DFT results

Y2Pt3 (C2/m) by r²SCAN => mean atoms-in-molecules (AIM) charge on Y 1.80 e, mean atoms-in-molecules (AIM) charge on Pt -1.20 e
Mn3V2Si3O12 (P-1) by r2SCAN+U => mean atoms-in-molecules (AIM) charge on Mn 1.59 e, mean atoms-in-molecules (AIM) charge on V 2.01 e, mean atoms-in-molecules (AIM) charge on Si 3.30 e, mean atoms-in-molecules (AIM) charge on O -1.56 e